{"compound": "Si on the Mo site at the tetragonal MoSi2(110)‖β-Si3N4(0001) coincidence interface", "system": "antisite in place of Mo, 1.1 Å away from the interface plane, areal density one antisite per 0.53 nm², 3:1 cell matching, rotation angle 29.9°, Si3N4 in-plane strains of 3.1% and 2.8%", "method": "r2SCAN meta-GGA", "remark": "not checked against measurements; an idealized interface, with no sites tried inside the Si3N4; the two sides sheared, so it depends on the coverage", "segregation energy from a substitutional site in bulk MoSi2 (negative if bound) [eV]": -4.35}
{"compound": "P on the Mo site at the tetragonal MoSi2(110)/TiN(001) coincidence interface", "system": "Γ = 1/1.06 atoms/nm², 6:12 interface supercell, twisted by 1.7°, TiN lattice strained 2.7% and -3.8%", "method": "RPBE", "remark": "not checked against measurements; an idealized interface, with no sites tried inside the TiN; the solute relaxes over 1 Å off that site", "segregation energy from a substitutional site in bulk MoSi2 (negative if bound) (most stable site) [eV]": -3.46}